{"formula": "tetragonal TaSrNO2", "sg": "#99", "xc": "DFT-r2SCAN", "lattice constant a [Å]": 3.972, "lattice constant c [Å]": 4.274}
{"formula": "orthorhombic AlAgZr", "sg": "#63", "case": "(100)-oriented surface, 9.3 Å film", "xc": "HISS", "density of states within about 0.2 eV of the Fermi level [states/eV per atom]": 0.379}
{"formula": "tetragonal Cu2PtCo", "sg": "#139", "case": "(100)-oriented surface, 5.5 Å film", "xc": "MS-B86bl", "work function [eV]": 4.6}
{"formula": "tetragonal GaZn4Pt5", "sg": "#123", "case": "(101)-oriented surface, 5.6 Å film", "xc": "DFT-PBEsol", "surface energy [J/m²]": 1.7}
{"formula": "CaMnF5", "sg": "C2/c", "case": "Cd substituting for Ca, 1 in 4", "xc": "r²SCAN+rVV10", "remark": "not the ground state", "net spin moment of the cell [μB]": 16, "largest spin moment on one atom [μB]": 3.406}
{"formula": "tetragonal Ag8Au", "sg": "#139", "case": "(100)-oriented surface, 8.6 Å film", "xc": "DFT-PBEsol", "surface energy [J/m²]": 1.2}
{"formula": "trigonal TiSi2NbC4", "sg": "#156", "case": "neutral vacancy on the C sublattice (VC) (next to 3 Si and 1 Ti), 32-atom cell, from the pure elements", "xc": "DFT-PBEsol", "formation energy [eV]": 2.0}
{"formula": "VW4Ge2Si8", "sg": "Fmm2", "case": "neutral V-on-Ge antisite, 45-atom cell", "xc": "DFT-r2SCAN", "mean outward shift of the defect site's first shell of neighbours [Å]": -0.018, "largest shift of a host atom [Å]": 0.071}